DD-PBE0 on HSE06 geometries run on m-ZrO2, Sc_Zr-H_i pair, charge -1, spin 1/2, about C1 symmetry, nucleus: O with 4 Zr at 2.16 to 2.28 Å, 3.98 Å from the atom with the most spin (remark: this charge is never the stable one) finished: isotropic ¹⁷O hyperfine coupling a = -0.80 MHz, axial ¹⁷O hyperfine coupling b (A∥ = a + 2b) = -2.78 MHz, net spin on the atom (in its Voronoi cell) = 0.023 electrons
DFT (PBEsol) run on hydroxylated monoclinic HfO2(-111), with 2.3 terminal OH and 2.3 bridging OH per nm², band of the antisymmetric Hf-O stretch of O bonded to four Hf (mixed with the symmetric Hf-O stretch of OH bonded to two Hf; Hf-O stretch of O bonded to C and Hf; one mode per cell) at the reacting site after the step O-H* + Hf(OMe)4 → O-Hf(OMe)3* + MeOH, 1.3 nm² cell (remark: not checked against measurements; the product may have lower forms; less sure, as it couples to atoms that were held) finished: infrared intensity (per cell, field normal to the surface) = 33 km/mol
hybrid DFT (HSE06) run on bixbyite Y2O3, Sb_Y, on the Y site with 6 O neighbours at a mean 2.28 Å, net spin 0 μB at charge 0 and 1 μB at charge -1, in a metastable form at charge -1 (remark: one charge is never the lowest (negative U)) finished: mass-weighted displacement ΔQ between the charge states (0/-1) = 6.11 amu^½ Å, largest displacement of an atom between the charge states (0/-1) = 0.49 Å
HSE06 on r2SCAN+rVV10 geometries run on 2H-MoSe2 (P63/mmc) with I on 2.08% of the Se sites (6.7×10²⁰ cm⁻³), bulk layered crystal, periodic array of neutral dopants, at the undoped r2SCAN+rVV10 lattice, no spin-orbit coupling (remark: not checked against measurements; unreliable, as the coarse k-mesh may polarize the carriers falsely; its carriers are neither clearly free nor bound) finished: spin splitting of the valence band edge (minority minus majority) = 0.046 eV